{"compound": "In6NPAs4", "space_group": "C2", "system": "Cd substituting for In (site 3 of 3), 1 in 24", "method": "r2SCAN+rVV10", "remark": "doubtful: it includes the strain energy of another functional's geometry", "substitution energy E_sub [eV]": 1.03}
{"compound": "tetragonal Al4InP5", "space_group": "I-4m2, tetragonal", "system": "germanium at the indium position, 1 in 5", "method": "HSE06", "substitution energy E_sub [eV]": 1.58}
{"compound": "tetragonal ditantalum silicide (Ta2Si)", "space_group": "I4/mcm, tetragonal", "system": "gold at the silicon position, 1 in 8", "method": "vdW-DF", "remark": "doubtful: it includes the strain energy of another functional's geometry", "substitution energy E_sub [eV]": 1.94}
{"compound": "rhombohedral Al3NiTa2", "space_group": "R-3m, rhombohedral", "system": "lead at the aluminum position, 1 in 12", "method": "PBEsol", "substitution energy E_sub [eV]": 2.61}
{"compound": "tetragonal AlAuTa2", "space_group": "P4/mmm, tetragonal", "system": "mercury at the aluminum position, 1 in 8", "method": "PBEsol", "substitution energy E_sub [eV]": 1.40}
{"compound": "tetragonal Ag2CdSnTe4", "space_group": "I-42m, tetragonal", "system": "iodine at the tellurium position, 1 in 16", "method": "HSE06", "remark": "doubtful: it includes the strain energy of another functional's geometry", "substitution energy E_sub [eV]": 0.44}
{"compound": "C", "space_group": "Fd-3m", "system": "Sb substituting for C, 1 in 32", "method": "PBEsol+D3(BJ)", "substitution energy E_sub [eV]": 14.17}
{"compound": "GeS2", "space_group": "P42/nmc", "system": "Se substituting for Ge, 1 in 8", "method": "LDA", "remark": "doubtful: it includes the strain energy of another functional's geometry", "substitution energy E_sub [eV]": 2.17}
{"compound": "monoclinic Sn5Te6", "space_group": "C2/m, monoclinic", "system": "iodine at the tellurium position (site 1 of 2), 1 in 18", "method": "LDA", "remark": "doubtful: it includes the strain energy of another functional's geometry", "substitution energy E_sub [eV]": -0.83}
{"compound": "CoPtPdCu", "space_group": "P4mm", "system": "Fe substituting for Co, 1 in 8", "method": "r2SCAN+rVV10", "remark": "doubtful: it includes the strain energy of another functional's geometry", "substitution energy E_sub [eV]": -0.71}
{"compound": "Nb2GaC MAX phase", "space_group": "P63/mmc", "system": "Cd substituting for Ga, 1 in 8", "method": "r2SCAN+D3(BJ)", "substitution energy E_sub [eV]": 1.10}
{"compound": "trigonal AsGe2Pd6", "space_group": "P31m, trigonal", "system": "aluminum at the germanium position, 1 in 12", "method": "PET-MAD-S 1.6 (machine-learned potential)", "substitution energy E_sub [eV]": -1.01}
{"compound": "triclinic S2Se2SnZr", "space_group": "P-1, triclinic", "system": "aluminum at the tin position, 1 in 4", "method": "rev-vdW-DF2", "remark": "doubtful: it includes the strain energy of another functional's geometry", "substitution energy E_sub [eV]": -1.12}
{"compound": "tetragonal AsCu3Te4", "space_group": "I-42m, tetragonal", "system": "bismuth at the arsenic position, 1 in 4", "method": "r2SCAN", "substitution energy E_sub [eV]": -0.13}
{"compound": "Sc4Pd2AuGa", "space_group": "R-3m", "system": "Sn substituting for Ga, 1 in 4", "method": "HSE06", "remark": "doubtful: it includes the strain energy of another functional's geometry", "substitution energy E_sub [eV]": 0.03}
{"compound": "orthorhombic Cd2SSe2Zn", "space_group": "Cmc21, orthorhombic", "system": "copper at the zinc position, 1 in 6", "method": "HSE06", "remark": "doubtful: it includes the strain energy of another functional's geometry", "substitution energy E_sub [eV]": 2.02}
{"compound": "monoclinic NiPd2", "space_group": "C2/m, monoclinic", "system": "gold at the palladium position (12-fold site), 1 in 24", "method": "MACE-MPA-0 (machine-learned potential)", "substitution energy E_sub [eV]": 0.00}
{"compound": "cubic O8Sr6Ti", "space_group": "Fm-3m, cubic", "system": "scandium at the strontium position, 1 in 12", "method": "PBEsol", "substitution energy E_sub [eV]": 0.31}
{"compound": "hexagonal Ca2Ir3V", "space_group": "P63/mmc, hexagonal", "system": "molybdenum at the vanadium position, 1 in 6", "method": "MS-B86bl", "remark": "doubtful: it includes the strain energy of another functional's geometry", "substitution energy E_sub [eV]": 0.48}
{"compound": "hexagonal C2MgZr3", "space_group": "P63/mmc, hexagonal", "system": "nitrogen at the carbon position, 1 in 12", "method": "MS1", "remark": "doubtful: it includes the strain energy of another functional's geometry", "substitution energy E_sub [eV]": -1.84}
{"compound": "MAX-phase CGaTa2", "system": "lithium at the tantalum position, 1 in 16", "method": "HSE06", "substitution energy E_sub [eV]": 1.28}
{"compound": "rhombohedral Mo7V", "space_group": "R-3m, rhombohedral", "system": "hafnium at the vanadium position, 1 in 4", "method": "HSE06", "remark": "doubtful: it includes the strain energy of another functional's geometry", "substitution energy E_sub [eV]": 0.45}
{"compound": "Ge3SiC4", "space_group": "Cm", "system": "Sn substituting for C (site 3 of 3), 1 in 16", "method": "vdW-DF3-opt2", "remark": "doubtful: it includes the strain energy of another functional's geometry", "substitution energy E_sub [eV]": 2.35}
{"compound": "cubic La6NOSn2", "space_group": "Fm-3m, cubic", "system": "phosphorus at the nitrogen position, 1 in 4", "method": "r2SCAN", "remark": "doubtful", "substitution energy E_sub [eV]": 1.50}